Simulation summary

crystal	space group	case	theory	remark	result
K3CuO3	P-1	temperature: 300	Boltzmann equation in PET-MAD, on a structure that the potential relaxed and DFT didn't	-	proportion of lattice thermal conductivity due to interband phonon tunnelling at room temperature (Boltzmann transport, machine-learned interatomic potential) 23.43 %; MLIP-BTE ratio of four-phonon to total scattering for heat-conducting modes at room temperature 16.1 %; phonon mean free path at which the normalized cumulative κ$_L$ reaches 0.5 (BTE with an MLFF, T = 300 K) 7.6 nm; 300 K lattice thermal conductivity (LTC) along a from the Peierls–Boltzmann equation using a machine-learned potential 1.62 W m⁻¹ K⁻¹; κ$_{ph}$,b (300 K, MLIP + BTE) 1.25 W m⁻¹ K⁻¹; lattice thermal conductivity κ$_L$ in the c direction at room temperature from the phonon BTE with a machine learning interatomic potential 1.46 W m⁻¹ K⁻¹
MgMnTeO6	P312	-	r²SCAN	without scattering by spins	lattice contribution to the thermal conductivity along a at room temperature (Boltzmann transport, r2SCAN functional) 16.37 W m⁻¹ K⁻¹; b-axis lattice thermal conductivity at room temperature from the Boltzmann transport equation with r2SCAN 16.37 W m⁻¹ K⁻¹; κ$_L$,c(300 K) from DFT (r2SCAN) + phonon BTE 6.65 W m⁻¹ K⁻¹; direction-averaged phonon thermal conductivity of the isotopically pure crystal at room temperature from the Boltzmann transport equation with r2SCAN 13.46 W m⁻¹ K⁻¹; highest principal lattice thermal conductivity (LTC) at room temperature from an r2SCAN phonon BTE calculation 16.37 W m⁻¹ K⁻¹
monoclinic Mn$_3$Al$_4$Ge$_2$	C2	(001) face	r²SCAN	-	work function φ 4.11 eV
rhombohedral Na$_2$Ca$_2$N	R$\bar{3}$m	-	r2SCAN+rVV10, from the optical spectrum	-	free-carrier plasma frequency ω$_p$ 4.10 eV